First-principles data

We ran r2SCAN on LuSi (No. 62) and found that its magnetic moment is 0.00 Bohr magnetons per atom.
We ran r2SCAN on a (510) slab of Ni₃Pt₇ (No. 12) and found that its specific surface energy is 1.69 J/m².
We ran HSE06 on Ca₆Cd₂As₂S₅ (No. 166) and found that its calculated band gap is 1.55 eV.
We ran r2SCAN on BaSrScGaSnO₃ (No. 129) and found that its ΔHf is -2.44 eV per atom.
We ran r2SCAN+rVV10 on KTlLa₂Se₄ (No. 10) and found that its magnetic moment is 0.00 Bohr magnetons per atom.
When SrPd3O4 (Pm-3n) is calculated with r2SCAN+rVV10, the ΔHf is -1.36 eV per atom.
We ran r2SCAN+rVV10 on a (302) slab of Ca₁₅Mg₆Sb₄As₂S₁₂ (No. 12) and found that its specific surface energy is 0.64 J/m².
We ran r2SCAN+rVV10 on Nb3SeS4 (P-6m2) and found that its volume is 18.9 Å3/atom.
When Ba15BiCu8W8O48 (P1) is calculated with r2SCAN+U, the shear modulus of elasticity is 56 GPa and the Young's modulus E is 146 GPa.
When CuPt₃O₄ (No. 65) is calculated with r2SCAN, the ΔHf is -0.55 eV per atom.
We ran r2SCAN+rVV10 on Ag at an interstitial site (Agᵢ) in HgSc₂SnS₆ (No. 141) (remark: may include the filling of a band) and found that its Eb of one added Ag atom is 0.21 eV.
We ran r2SCAN on a (310) slab of Ti₂OsIr₂Ge₂ (No. 216) and found that its specific surface energy is 2.51 J/m².
We ran the study of a defect (r2SCAN+rVV10, against HSE06's band edges, with one trapped carrier's self-interaction removed) on Zn on In's site in NaLi3Cd2In4S10 (P21) and found that its defect formation energy at mid-gap under the most favorable growth conditions is 0.51 eV.
We ran r2SCAN on RbCuAu4 (P-6m2) and found that its shear modulus of elasticity is 22 GPa and its Young's modulus E is 61 GPa.
We ran r2SCAN on La₃Tm₂Ru₂ (No. 15) and found that its mass density is 8.26 g/cc, its energy above the convex hull of competing phases is 23 meV atom⁻¹ and its DOS at the Fermi level is 0.89 per eV per atom.
We ran r2SCAN on Mg₄P₆N₁₂S (No. 217) and found that its magnetic moment is 0.00 Bohr magnetons per atom.